Computed values

## Ge₃Sn₂C₃ in #187
HSE06 results
calculated band gap: 0.00 eV

## MgCd₃O₄ in #47
HSE06 results
volume: 12.3 Å³/atom

## V₄Fe₇RhSi₄ in #215
PBEsol+DMFT results
largest lasting moment of a d shell in the paramagnet: 0.650 μB
largest instantaneous moment of a d shell: 1.777 μB
mass enhancement of the quasiparticles: 1.833

## Hf2SnS5Te in P3m1, +1.5% biaxial strain in the (0001) plane
r2SCAN results
remark: doubtful: the average over energy may be far from the value at the Fermi level itself, and can even change the other way
density of states within about 0.2 eV of the Fermi level: 0.096 states/eV per atom

## Cu₃Ge in #221, shear strain of +2.25% between the [001] and [110] directions
PBEsol+D3(BJ) results
density of states within about 0.2 eV of the Fermi level: 0.294 states/eV per atom
mean Fermi velocity: 10.09 10⁵ m/s
energy relative to the unstrained cell: 1.643 meV/atom
shear stress: 1.957 GPa

## Zn₂SSe in #6
PET-OMat-S (machine-learned potential) results
formation energy: -0.75 eV/atom

## CrTi₂HfN₄ in #65, uniaxially strained by +1% along [010]
PBEsol results
net magnetic moment: 0.13 μB/atom

## AgInAl₂Te₄ in #82
SG4 results
density of states within about 0.2 eV of the Fermi level: 0.086 states/eV per atom

## IrAsF₆ in #148
mBEEF results
mean electron effective mass: 0.86 m_e

## Al₂B₃N₃P₂ in #119
r2SCAN results
reflectance at 589 nm: 17.64 %
refractive index at 589 nm: 1.476
extinction coefficient at 589 nm: 1.019
refractive index at 193 nm: 2.813
extinction coefficient at 193 nm: 1.674

## In₂Al₄As₃P₃ in #156, (0001)-plane biaxial strain: +1.5%
HSE06 results
calculated band gap: 1.61 eV

## UPtIn in #189, (101̄0)-plane biaxial strain: +1.5%
PBEsol results
density of states within about 0.2 eV of the Fermi level: 2.165 states/eV per atom
spin polarisation near the Fermi level: 78.64 %
largest spin moment on one atom: 1.956 μB
energy relative to the unstrained cell: 5.060 meV/atom
mean in-plane stress, positive in tension: 2.451 GPa